| compound | space group | system | method | remark | E_surf [J/m^2] |
|---|---|---|---|---|---|
| Ca3 Ga4 Ni2 | C2/m, no. 12 | (010) surface, 6.4 Å film | PET-OMat-S (machine-learned potential) | - | 0.89 |
| Ba1 Ir1 Ni1 Zn1 | R3m, no. 160 | (11-20) surface, 8.5 Å film | MACE-MPA-0 (machine-learned potential) | - | 0.98 |
| O1 Ti12 Zr6 | R-3m, no. 166 | (11-20) surface, 9.0 Å film | DFT-HSE06 | doubtful: it includes the strain energy of another functional's geometry | 1.89 |
| Co1 Pd1 V2 | P4/mmm, no. 123 | (110) surface, 5.5 Å film | DFT-r2SCAN | - | 2.47 |
| Al1 F6 K2 | P-3m1, no. 164 | (10-10) surface, 9.7 Å film | PET-MAD-S 1.6 (machine-learned potential) | - | 0.31 |
| Al2 Sc3 Zn4 | C2/m, no. 12 | (001) surface, 14.5 Å film | PET-OMAD-S (machine-learned potential) | - | 1.28 |
| In1 N1 Y2 | Cmcm, no. 63 | (001) surface, 7.2 Å film | TM | doubtful: it includes the strain energy of another functional's geometry | 1.20 |
| Y2ScGaN4 | C2/m | (010) surface, 4.9 Å film | r2SCAN+D3(BJ) | - | 2.91 |